Computed values

Rh self-adatom on Rh(111) with 25 at.% Mn in the outermost layer by RPBE (remark: not checked against measurements; the program warned about an electronic state; the added element's arrangement is assumed) => Ed (hopping, easiest direction) 0.167 eV
a single Pd adatom on monolayer MoTe2 by r2SCAN+rVV10 (remark: this method missed its lab check on barriers) => Ed (hopping, easiest direction) 0.509 eV
isolated Mn adatom on W(211) by DFT-PBEsol (remark: the same calculation in r2SCAN+rVV10 missed its lab check on barriers; the search for paths was incomplete; a saddle lies slightly off the traced path) => Ed (hopping, easiest direction) 0.469 eV, Ed (hopping, second easiest direction) 1.576 eV, adatom–surface atom exchange barrier, Eex 1.915 eV
isolated Al adatom on Ru(0001) under 1.5% biaxial tensile strain by r2SCAN+rVV10 (remark: not checked against measurements) => Ed (hopping, easiest direction) 0.225 eV